First-principles data

Nb<sub>4</sub>N<sub>4</sub>S<sub>3</sub>O (space group P1, no. 1) by MACE-MPA-0 (machine-learned potential) → volume 14 Å³ per atom